Computed values

- H-covered Ge(110) with one adatom bound to each topmost Ge, etch step F2(g) → F (on a further Ge) + F (on a further H), with the surface's Ge-Ge and Ge-H parted, which frees HF, with the surface's Ge-Ge formed (the first reaction of F2 near the Ge-Ge back bond of (*Ge)(*GeH)GeF2; once the site has reacted with 1 HF), periodic slab with a lateral area of 1.36 nm²: r²SCAN+rVV10 (remark: the saddle may be that of another motion; so low a frequency is only rough) TS imaginary frequency (lower bound) 68 cm-1
- aqueous cleavage of the Si-O bond of Si((CH2)3NH2)(OH)2-OSiH3 (a cluster model of a low-k film or a silane's monolayer) by acid hydrolysis with H3O⁺, 3 extra explicit H2O, [etchant] = 1 M, associative alternative to the lowest pathway found: ωB97M-V/C-PCM//B3LYP-D4 (remark: this method missed its lab check) activation free energy at 25 °C (largest rise from the reactants or any earlier minimum) 101.8 kJ/mol
- gas-phase dissociation ZnMe(OAc) → Zn(OAc) + CH3: CCSD(T)//ωB97X-D3(BJ) (remark: not checked against measurements) dissociation energy at 0 K 3.22 eV
- a parallel bilayer of CaI2 in AbC BcA stacking, sites lettered from the bottom, anions in capitals: optB86b-vdW (remark: not checked against measurements) rigid-layer shear (C) mode frequency 12.0 cm-1, interlayer breathing frequency ωLB in the rigid-layer model 24.7 cm-1
- hydroxylated (101) face of α-cristobalite SiO2 with 4.9 OH nm⁻² present as single silanols, gain peak (mostly the O-H stretch of OH bonded to Hf and Si) in the infrared difference spectrum (after less before, reacting groups only, field normal to the surface, 20 cm-1 line width) of the step Hf-O-H* + ZnEt2 → Hf-O-ZnEt* + C2H6 (earlier: HfCl4 binds at O-H and loses Cl as HCl, then H2O replaces the grafted group's Cl with OH, releasing HCl (three times)), lateral cell size 1.6 nm²: r²SCAN+rVV10 (remark: such values missed their lab check in r2SCAN+rVV10; the product may have lower forms) band position (harmonic approximation) 3665 cm-1
- C on Ga's site with added H near the interface of Si3N4 on the polar faces of GaN, 5.7 Å into the GaN from interface 1, the Ga face, (0001), of GaN against Si3N4: hybrid DFT (HSE06) (remark: one site in one model; the passivant doesn't stay bonded at the defect; not checked against measurements) energy released on binding a free H atom, with the defect in charge state +1 both before and after 2.39 eV, binding energy of H in the p-type limit (EF at the GaN VBM, free-atom reference, positive if bound) 4.81 eV, H binding energy Eb (free-atom reference, positive if bound, EF at GaN midgap) 3.20 eV
- a-In–Ga–Zn–O with cation ratio In:Ga:Zn = 2:3:1, O atom (bonded to 3 In and 1 Zn; 3.40 Å from the defect) at interstitial H (charge -1; as H on metal; nearest metals In at 1.9 Å, In at 2.0 Å, Ga at 2.7 Å, In at 3.1 Å and Zn at 3.2 Å): HSE06 on r²SCAN geometries (remark: such values missed their lab check; a learned potential made the glass; usually not the lowest form at this charge; includes a lasting rearrangement of the glass; the sign means little, as η is near 1) ¹⁷O QCC (C_Q) -2.16 MHz
- α-quartz germanium oxide, S_i diffusion, path: the lowest for long-range travel, charge +2: DFT (r2SCAN) (remark: a rival form or path lies close; not checked against measurements) lowest eigenvalue of the saddle-point elastic dipole tensor relative to the orientation-averaged ground state (positive for lattice expansion) -7.6 eV, middle principal value of the elastic dipole difference between the transition state and the orientational average of the ground state, positive for expansion -3.0 eV, largest principal value of the saddle-point elastic dipole tensor relative to the orientationally averaged ground-state dipole tensor (positive for lattice expansion) 4.2 eV